DFT results

vdW-DF-cx gives tetragonal ordered Sn0.5Ge3.5C in #119 a density of states N(E) averaged over approximately EF ± 0.2 eV of 0.181 states/eV per atom.
r2SCAN meta-GGA predicts that hexagonal B2 Ir3 Y1 in #191 has a density of states N(E) averaged over approximately EF ± 0.2 eV of 0.294 states/eV per atom, a polarization-averaged intraband plasma energy of 4.371 eV, a basal-plane Drude plasma energy ħω_p of 3.423 eV, a c-axis Drude plasma frequency of 5.821 eV, a ρ × λ (directional average) of 15.76 10⁻¹⁶ Ω m² and a product of resistivity and electron mean free path in the ab plane of 23.89 10⁻¹⁶ Ω m².